Computed values

Compound & System & Functional & Remark & Ground-state Bader charge of Ti [e] \\
\hline
bare (110)-oriented surface of rutile-structured TiO2 & surface Ti atom (bonded to 5 O, and to C of the adsorbate; 0.9 Å below the adsorbate-free surface's top heavy atom) beside the adsorbed product of the step InMe3 → InMe2* + Me*, adsorbate coverage of 0.87 per nm² & r²SCAN on r²SCAN+rVV10 geometries & the product may have lower forms & 2.21 \\